Calculated properties

formula  symmetry  case  functional  result
rhombohedral Bi2Te3  R-3m  -3.6% uniaxial strain along [1-100]  r²SCAN+D3(BJ)  energy relative to the unstrained cell 7.319 meV/atom; uniaxial stress, positive in tension -1.821 GPa
HgZn2CdSSe3  Cm  +0.75% biaxial strain in the (001) plane  BEEF-vdW  energy relative to the unstrained cell 0.503 meV/atom; mean in-plane stress, positive in tension 0.485 GPa
SnS  Cmc21  -4.5% biaxial strain in the (001) plane, other dimensions held  rev-vdW-DF2  energy relative to the unstrained cell 30.70 meV/atom; mean in-plane stress, positive in tension -4.936 GPa
monoclinic Mg<sub>4</sub>Se<sub>3</sub>Te  Cm  uniaxial strain ε = +0.5% along [010]  LDA  energy relative to the unstrained cell 0.079 meV/atom; uniaxial stress, positive in tension 0.186 GPa
orthorhombic BaCu<sub>3</sub>O<sub>4</sub>  Cmmm  uniaxial strain ε = +1.5% along [001]  CHGNet 0.3.0 (machine-learned potential)  energy relative to the unstrained cell 0.472 meV/atom; uniaxial stress, positive in tension 0.460 GPa
orthorhombic CsRbLi<sub>2</sub>Zn<sub>2</sub>O<sub>4</sub>  C222  uniaxial strain ε = -1% along [001]  MACE-MPA-0 (machine-learned potential)  energy relative to the unstrained cell 0.449 meV/atom; uniaxial stress, positive in tension -0.935 GPa
Cd5ZnSSe5  R3  +1% biaxial strain in the (0001) plane  PET-OMAD-S (machine-learned potential)  energy relative to the unstrained cell 1.425 meV/atom; mean in-plane stress, positive in tension 0.872 GPa
cubic Ni<sub>3</sub>SnN  Pm-3m  (111)-plane biaxial strain: +3%  MACE-MPA-0 (machine-learned potential)  energy relative to the unstrained cell 10.49 meV/atom; mean in-plane stress, positive in tension 4.917 GPa